With r²SCAN, we obtain for the (110) surface of RhIrO4 in P-421m a work function of 6.29 eV. With r2SCANh, we obtain for Ba3Bi6CaMg5 in P31m a calculated band gap of 1.48 eV. Calculations on Li2NiO3 in C2/m (temperature: 300) with Boltzmann equation in r2SCAN+U yield a mean lattice thermal conductivity in r2SCAN+U at 300 K of 11.9 W/(m K), a lattice thermal conductivity in its worst direction at 300 K by the Boltzmann equation in r2SCAN+U of 7.31 W/(m K), a ratio of the best direction's lattice thermal conductivity to the worst's at 300 K by the Boltzmann equation in r2SCAN+U of 2.02, a mean width of the phonons, as a share of their frequency, at 300 K by the Boltzmann equation in r2SCAN+U of 2.17 % and a share of the lattice thermal conductivity that is tunnelling between modes at 300 K by the Boltzmann equation in r2SCAN+U of 4.89 %. With r²SCAN, we obtain for chalcopyrite-type LiN2P (temperature: 300, grain: 20) a lattice thermal conductivity in its best direction at 300 K by the Boltzmann equation in r2SCAN of 50.75 W/(m K), a mean lattice thermal conductivity with one isotope of each element at 300 K by the Boltzmann equation in r2SCAN of 47.73 W/(m K), a share of the heat-carrying phonons' scattering that is by four-phonon collisions at 300 K by the Boltzmann equation in r2SCAN of 4.2 %, a free path beyond which half of the heat is carried at 300 K by the Boltzmann equation in r2SCAN of 72.3 nm, a lattice thermal conductivity along a at 300 K by the Boltzmann equation in r2SCAN of 43.15 W/(m K) and a lattice thermal conductivity along b at 300 K by the Boltzmann equation in r2SCAN of 43.15 W/(m K). With linear response in r2SCAN, we obtain for N8Sc3Zr5 in R-3m an electron-phonon coupling λ of 0.65. Calculations on a (10-11)-oriented K2Mg2Zn15 surface in R-3m with r²SCAN yield a work function of 2.96 eV. Calculations on CuH4Li2 in I4/mmm with r²SCAN yield a net moment of 0.00 μB per atom. With r²SCAN, we obtain for PdIn in Pm-3m a net moment of 0.00 μB per atom. Calculations on GaS4Sc2 in C2/m with a learned potential, at 300 K with vibrations, on a structure that the potential relaxed and DFT didn't yield a volume at 300 K with vibrations by a learned potential of 22.18 Å³ per atom. With r²SCAN, we obtain for AlBCaO4 in P6_3 an electronic permittivity of 2.25, a lowest optical vibration at Γ of -76 cm⁻¹ and a highest vibration at Γ, with the longitudinal shift of 1425 cm⁻¹. Calculations on HgRa2Sn in Amm2 with Boltzmann equation in r2SCAN (remark: without scattering by electrons; metallic, and in good metals electrons carry most of the heat; the lattice part leaves out scattering by electrons, so may be too high) yield a ratio of the best direction's lattice thermal conductivity to the worst's at 300 K by the Boltzmann equation in r2SCAN of 1.38, a lattice thermal conductivity in its worst direction at 300 K by the Boltzmann equation in r2SCAN of 0.61 W/(m K) and a mean lattice thermal conductivity at 300 K by the Boltzmann equation in r2SCAN of 0.72 W/(m K). Calculations on CS2Ta2Tl2 in R-3m with r²SCAN yield a root-mean-square Fermi velocity of 8.41 10⁵ m/s, a plasma frequency along a of 6.57 eV, a plasma frequency along b of 6.57 eV, a plasma frequency along c of 2.38 eV and a mean plasma frequency within the layers in r2SCAN of 6.57 eV. With r2SCAN+rVV10, we obtain for the (10-11) surface of Hf2Te3 in R-3 a work function of 4.14 eV. With r²SCAN, we obtain for Al3Co2 in I4/mmm a volume of 12.2 Å³ per atom. With r²SCAN, we obtain for a (100)-oriented AsFLa surface in Cmce a surface energy of 0.36 J/m². Calculations on (H3O)2TeCl6 in R-3 with HSE06 with spin-orbit coupling where it matters, averaged at 300 K, over all directions yield a mean hole mass in HSE06 of 3.61 mₑ. With HSE, we obtain for Sc3Al5O12 in Ia-3d an energy of formation of -3.34 eV per atom. With r2SCAN+rVV10, we obtain for BeF2 in Cmc21 (temperature: 300) a lattice thermal conductivity along c at 300 K by the Boltzmann equation in r2SCAN of 10.51 W/(m K). With r2SCAN+U, we obtain for nickel dioxide (NiO2) in Pa-3 a density of 5.54 g/cm³ and an energy above competing phases of 26 meV/atom. Calculations on PRb7Se10Th2 in Cm with r2SCAN+rVV10 yield a shear modulus of 8 GPa and a Young's modulus of 22 GPa. Calculations on rhombohedral BTO with GGA-PBEsol yield an energy of formation of -3.22 eV per atom. Measurements on BaTiO3 (P4mm) find a formation enthalpy of -1659.8 kJ/mol (298 K). Calculations on B2KNbO6 in R-3 with r²SCAN yield a shear modulus of 36 GPa and a Young's modulus of 89 GPa. With r²SCAN, we obtain for a (301)-oriented S3Sc5Si2 surface in C2/m a work function of 3.68 eV. With r²SCAN, we obtain for Al5CoY in P4/mmm an energy of formation of -0.45 eV per atom.